HfTi2W3N6 (P3m1, no. 156), -1% biaxial strain in the (0001) plane; DFT (r2SCAN); strain normal to the (0001) plane: 0.572 %
V3BiSb (R-3m, no. 166), +0.5% biaxial strain in the (0001) plane; DFT (r2SCAN); strain normal to the (0001) plane: -0.345 %